Calculated properties

wurtzite CdSe (P63mc), interstitial W by HSE (remark: this charge state isn't settled) -> shortest W–Se bond length, q = +3 2.70 angstrom, shortest W–Se bond length, q = +2 2.68 angstrom
cristobalite-like GeSe2 (#122), W(Ge) by DD-RSH-CAM -> shortest W–Se bond length, q = +2 2.31 angstrom, W dopant offset from the lattice site at q = +2 0.02 angstrom, shortest W–Se bond length, q = +1 2.35 angstrom, W dopant offset from the lattice site at q = +1 0.01 angstrom, shortest W–Se bond length, q = 0 2.40 angstrom, W dopant offset from the lattice site at q = 0 0.01 angstrom
monoclinic As2Se3 (#12), W(i) by HSE -> shortest W–Se bond length, q = +5 2.40 angstrom, shortest W–Se bond length, q = +4 2.43 angstrom, shortest W–Se bond length, q = +2 2.27 angstrom, shortest W–Se bond length, q = 0 2.34 angstrom, shortest W–Se bond length, q = -2 2.28 angstrom
cubic ZnSe, W(Zn) by DD-RSH-CAM -> shortest W–Se bond length, q = +2 2.43 angstrom, W dopant offset from the lattice site at q = +2 0.05 angstrom, shortest W–Se bond length, q = +1 2.48 angstrom, W dopant offset from the lattice site at q = +1 0.12 angstrom, shortest W–Se bond length, q = 0 2.51 angstrom, W dopant offset from the lattice site at q = 0 0.04 angstrom